At the DFT-PBEsol level, Zn4Mg4S5Se3 (P3m1, No. 156) (remark: without LO-TO splitting) shows a highest Γ-point phonon frequency of 394 cm^-1. According to MACE-MPA-0 (machine-learned potential), GaPtMgCaO6 (R3, No. 146) has an enthalpy of formation of -1.86 eV per atom. At the SevenNet-0 (machine-learned potential) level, TiTaN2 (P31m, No. 157) shows an atomic volume of 11.1 Å³ per atom. At the DFT-r2SCAN level, Al2GaScN4 (P3m1, No. 156) (-0.5% uniaxial strain parallel to [0001]) shows a lattice parameter a of 3.219 Å, a lattice parameter c of 10.33 Å, a theoretical density of 4.023 g/cm^3, a mean nearest-neighbour distance of 1.927 Å, a minimum first-shell coordination distance d_min of Al of 1.892 Å and a longest Al–neighbour distance in the first coordination sphere of 1.940 Å.